Calculated properties

Task: estimate the r2SCAN+rVV10 result for O/Si0.5Ge0.5(100)-p(2×2) (buckled dimers) at 0.8 O nm⁻², from the clean surface (A = 1.23 nm² per surface cell) (remark: a rebuilt layer, which a real surface needn't reach; from a provisional projection; one random arrangement of the alloy).
Answer: mean O-Si ICOHP for added oxygen bonded to 2 Si -7.99 eV and mean BO(O–Si) by ICOBI, added O bonded to 2 Si 0.78